| Formula | Space group | Case | Theory | Remark | Result |
|---|---|---|---|---|---|
| ZnGaInO4 | P2/m | Fe on the Ga site, Ga and Zn ordered in rows, charge 0, spin 5/2, about Cs symmetry, nucleus: Zn with 4 O at 1.97 to 2.00 Å, 3.32 Å from the atom with the most spin, mean of 2 alike | r²SCAN on HSE06 geometries | - | quadrupole coupling eQVzz/h of ⁶⁷Zn -5.29 MHz; net spin on the atom (in its Voronoi cell) 0.010 electrons |
| ZnO | - | As on the Zn site, charge +2, spin 1/2, about C3v symmetry, nucleus: Zn with 4 O at 1.94 to 2.16 Å, 3.35 Å from the atom with the most spin, mean of 3 alike | DFT-HSE06 | this charge is never the stable one | quadrupole coupling eQVzz/h of ⁶⁷Zn 28.6 MHz; field-gradient asymmetry η 0.12; net spin on the atom (in its Voronoi cell) 0.003 electrons; net p spin on the atom (in its PAW sphere) 0.001 electrons |